DFT results

According to DD-PBE0 on HSE06 geometries, the Ta–Sn complex (Ta$_{\mathrm{Hf}}$–Sn$_{\mathrm{Hf}}$) in baddeleyite-type hafnium dioxide (charge 0, spin 1/2, about C1 symmetry, nucleus: Ta with 7 O at 1.92 to 2.21 Å, part of the defect, 3.45 Å from the atom with the most spin) (remark: transition-metal guests' couplings missed their lab check; this charge is never the stable one; the orbital term is left out, and may be large; the isotropic part lacks core polarization) has a tantalum-181 axial hyperfine constant (A∥ − a)/2 of 8.81 MHz.
At the PBEsol on HSE06 geometries level, the Ta–N complex (Ta$_{\mathrm{Hf}}$–N$_{\mathrm{O}}$) in ordered Hf$_{0.5}$Zr$_{0.5}$O$_{2}$ in Pc (polar orthorhombic phase, Hf and Zr in alternate (001) planes, charge -1, spin 1/2, on the O site with 2 Hf and 2 Zr at a mean 2.19 Å, about C1 symmetry, nucleus: Ta with 1 N at 2.03 Å and 6 O at 2.06 to 2.35 Å, part of the defect and with the most spin) (remark: transition-metal guests' couplings missed their lab check; the orbital term is left out, and may be large; the isotropic part lacks core polarization) shows a tantalum-181 axial hyperfine constant (A∥ − a)/2 of -45.4 MHz.